gaseous Pt(OAc)⁻, singlet, rearranged, anion of: (acetato)platinum
functional: PBE0-D3(BJ)//ωB97X-D3(BJ)
ΔE$_{elec}$(triplet − singlet): 0.40 eV

wurtzite-type ZnO with lithium substituted on 25% and boron on 25% of the cation sites, stress-free, one quasi-random Zn24Li12B12O48 cell
functional: DFT-PBEsol
remark: the same calculation in r2SCAN+rVV10 missed its lab check
ordinary component of the high-frequency dielectric tensor, E ⊥ c: 3.64
ε$_∞$ parallel to c: 3.69